Calculated properties

HSE06 hybrid DFT gives an isolated sheet of ordered CdSe$_{0.5}$Te$_{0.5}$ (remark: doubtful: the step to a band edge, which was taken from another method's bands, may not hold here) a calculated smallest valence-to-conduction band gap at the same k-point of 0.628 eV. DFT (PBEsol) predicts that SiC$_7$ (P$\bar{4}$3m) (+2% biaxial strain in the (001) plane, other dimensions held) has a calculated smallest valence-to-conduction band gap at the same k-point of 2.435 eV. DFT (PBE) gives lutetium niobate (P$\bar{4}$m2) a calculated smallest valence-to-conduction band gap at the same k-point of 2.011 eV. HSE06@PBE gives InAl2P3 (P3m1) (on the lattice of InAl2As3) a calculated smallest valence-to-conduction band gap at the same k-point of 1.983 eV.